Simulation summary

ReRu2 in P63/mmc
functional: LDA
density of states within about 0.2 eV of the Fermi level: 0.727 states/eV per atom

Si7C in Pm, fixed Ge7C cell
functional: LDA
density of states within about 0.2 eV of the Fermi level: 0.062 states/eV per atom